Computed values

Ru(CH2)(ads) → Ru(ads) + CH2(ads) on Ru(0001) was studied in optB88-vdW//rev-vdW-DF2 (remark: the same calculation in rev-vdW-DF2 missed its lab check), where its intrinsic activation energy of the surface step, from the adsorbed reactant equals 0.25 eV.
the reaction Si(CH3)2(N(CH3)2)* → Si(CH3)(N(CH3)2)* + CH3* on Mo(110) was studied in rev-vdW-DF2 (remark: this method missed its lab check), where its intrinsic activation energy of the surface step, from the adsorbed reactant equals 0.57 eV.